Within ωB97X-D3(BJ), gaseous PtCl2(tmeda)⁻ (doublet, in loosely held pieces, anion of: dichloro(tetramethylethylenediamine)platinum) is found to have a shortest Pt-Cl distance of 2.255 Å and a shortest Pt-N distance of 4.538 Å.